Simulation summary

We ran SCAN on GaInAg2GeO6 in C2 and found that its mixing energy relative to Ag2In2GeO6 and Ag2Ga2GeO6 in the C2/m structure is 14.56 meV/atom.
When Ca3SrTe4 in Cmmm is calculated with PET-MAD-S 1.6 (machine-learned potential), the ΔHf is -1.97 eV atom⁻¹.
When Mg3CaH4N4 in P2 is calculated with PBEsol, the static relative permittivity is 8.8.
We ran HSE06 on GaInCu2Se3S in P1 and found that its ΔHf is -0.63 eV atom⁻¹.
We ran GW (G0W0@HSE06) on NaHgSbO4 in I-4 and found that its calculated band gap is 3.46 eV.
We ran r2SCAN on Rb2LiRhBr6 in P-3m1 (+1% uniaxial strain along [11-20]) and found that its calculated band gap is 1.74 eV.
When SnCoMg2 in P63/mmc (+2% [11-20] uniaxial strain, lateral dimensions fixed) is calculated with PBEsol, the near-Fermi-level density of states (DOS, window half-width ≈ 0.2 eV) is 0.604 states/eV per atom, the elastic strain energy is 3.758 meV/atom and the uniaxial stress (+ tensile, − compressive) is 3.062 GPa.
When Hf3S3Se2Te in R3 is calculated with rVV10, the harmonic mean of the directional hole effective masses is 0.266 m₀, the VRH shear modulus G is 21.98 GPa, the VRH Young's modulus is 54.41 GPa, the c11 is 114.4 GPa and the c12 is 23.97 GPa.
When GeO2 in Ibam (6 GPa) is calculated with LDA (remark: doubtful: it relaxed to a cell whose proportions differ from the given one's by over 8%), the lowest q = 0 optical phonon frequency ν_opt (minus sign if imaginary) is 130.2 1/cm.
Experiment gives Cd0.75Hg0.25Te (alloy, F-43m) an optical gap of 1.03 eV (film, electrodeposited, annealed at 300 C, optical absorption). We ran HSE03 on Cd3HgTe4 in Pm and found that its calculated direct band gap is 0.879 eV.
We ran PBEsol on Sc2CS in I-42d and found that its lowest q = 0 optical phonon frequency ν_opt (minus sign if imaginary) is 89.36 1/cm.
When MgB2GeO6 in R-3 is calculated with HSE06+BSE, the binding energy of the first direct exciton is 0.875 eV, the photon energy of the first optically allowed exciton resonance is 5.900 eV and the n at 589 nm including e–h interaction is 1.858.
We ran PBEsol on AuMgCsTe2 in Cmme and found that its calculated band gap is 1.95 eV.
We ran r2SCAN on Al4InN5 in R-3m and found that its lattice constant a is 2.941 Å, its cell parameter along the c axis is 36.41 Å, its ρ is 5.346 g/cm^3, its average distance from each atom to its closest neighbor is 2.064 Å, its shortest N nearest-neighbour distance is 2.028 Å and its maximum first-shell N–neighbour separation r_max is 2.252 Å.
We ran r2SCAN on CaS2 in I4/mcm and found that its c13 is 22.56 GPa, its c33 is 109.7 GPa, its c44 is 32.36 GPa, its Poisson's ratio from the Hill-averaged bulk and shear moduli is 0.239, its longitudinal wave velocity of the polycrystalline aggregate is 6.367 km s⁻¹ and its polycrystalline transverse sound velocity is 3.728 km s⁻¹.
When BiYO2S in P3m1 is calculated with LC-ωPBE, the calculated direct band gap is 8.307 eV.